Q: What does r²SCAN+rVV10 and r²SCAN give for Cu(C4H4N2)(SCN) in P21?
A: The wavenumber of the most intense infrared band is 2133 cm-1, the intensity of the strongest IR band is 407 km/mol, the IR intensity summed over all modes is 1105 km/mol and the maximum polar LO phonon wavenumber is 3210 cm-1.

Q: What does DFT-r2SCAN give for K2 Ni3 S4 in Fddd, No. 70 (at 300 K)?
A: The κ_L along a is 3.1 W/(m K), the lattice thermal conductivity along the b axis is 3.2 W/(m K) and the κ_lat (c axis) is 0.43 W/(m K).